Simulation summary

* bilayer of GaSe-type GaInS2 (S-Ga-In-S from the bottom) on GaSe in AbbA CbbC stacking, stacking notation starts at the bottom, capitals mark anions, common in-plane lattice imposed on the layers: HSE06 on r²SCAN+rVV10 geometries (remark: not checked against measurements) theoretical band gap 2.24 eV
* Sc:HfO2 in the antipolar Pbca phase, 6.25 cation% Sc, with compensating V_O on 1.56% of O sites, epitaxially strained to the (001) plane of the polar phase at -2% biaxial strain, in its own lowest-energy orientation, single Hf30Sc2O63 SQS: HSE06 on r²SCAN+rVV10 geometries (remark: not checked against measurements) theoretical band gap (counting any defect levels) 5.17 eV
* perovskite BaZrO3 with 1 Zn and 2 Nb both substituting for Zr per 8 formula units, lowest-energy arrangement identified, zero stress, space group P4/m: DD-PBE0 on r²SCAN+rVV10 geometries (remark: not checked against measurements; its symmetry isn't settled) theoretical band gap 3.95 eV
* polar o-Hf0.5Zr0.5O2 with 3.12% of the cations replaced by Be and 1.56% of the O sites left vacant as compensation, (111) film, -2% biaxial strain, one Zr16Hf15BeO63 SQS, lowest-barrier unconstrained switching path found, 32 f.u.: HSE06 on r²SCAN+rVV10 geometries theoretical band gap (at the transition state) 5.53 eV
* Al:Hf0.5Zr0.5O2 in the antipolar Pbca phase, 12.5 cation% Al, with compensating V_O on 3.12% of O sites, epitaxially strained to the (001) plane of the polar phase at -2% biaxial strain, in its own lowest-energy orientation, single Hf14Zr14Al4O62 SQS: HSE06 on r²SCAN+rVV10 geometries (remark: not checked against measurements) theoretical band gap (counting any defect levels) 5.28 eV
* polar o-Hf0.75Zr0.25O2 with 12.5% of the cations replaced by Ga and 3.12% of the O sites left vacant as compensation, stress-free, Hf21Zr7Ga4O62 SQS supercell, one configuration: HSE06 on r²SCAN+rVV10 geometries (remark: not checked against measurements) theoretical band gap (counting any defect levels) 5.54 eV
* HfO2 in the tetragonal P42/nmc phase with 12.5% scandium and 6.25% molybdenum substitution on the cation sublattice, stress-free, Hf26Sc4Mo2O64 SQS supercell, one configuration: HSE06 on r²SCAN+rVV10 geometries (remark: not checked against measurements; the tetragonal cell is distorted, and is tetragonal only on average) theoretical band gap (counting any defect levels) 3.61 eV
* perovskite BaZrO3 with 1 La for Ba and 1 N for O in 8 formula units, lowest arrangement found, stress-free, space group C2: DD-PBE0 on r²SCAN+rVV10 geometries (remark: not checked against measurements) theoretical band gap 4.14 eV